- P(OEt)3 adsorbed on α-cristobalite SiO2(101) with 4.9 single silanols per nm², adsorbed without dissociation, 0.61/nm²: r²SCAN+rVV10 (remark: this method missed its lab check) energy of adsorption, negative when adsorption is favorable -1.04 eV